rev-vdW-DF2//r2SCAN+rVV10 predicts that the reaction Al* + 3 F* + Ga(NMe2)3(g) → Al vacancy + AlF2(NMe2)(g) + GaF(NMe2)2(g) at a top Al atom (originally bonded to 5 F) on α-AlF3(01-12), 5c site (1.92 nm² surface cell) (remark: r2SCAN+rVV10 missed its lab check on which materials etch) has an overall reaction energy per removed atom of 4.91 eV.